r2SCAN on HSE06 geometries gives the complex formed by an oxygen self-interstitial and a hydrogen interstitial in ferroelectric orthorhombic HfO2 (charge 0, spin 1/2, about C1 symmetry, nucleus: O with 1 O at 2.05 Å and 3 Hf at 2.09 to 2.22 Å, 2.05 Å from the atom with the most spin) (remark: this charge is never the stable one; the electron may be partly the host's own; in a test radical the isotropic part was over 25% off the all-electron value) an isotropic ¹⁷O hyperfine constant A_iso of -82.4 MHz and an anisotropic ¹⁷O hyperfine coupling constant b (A∥ = a + 2b) of -67.9 MHz.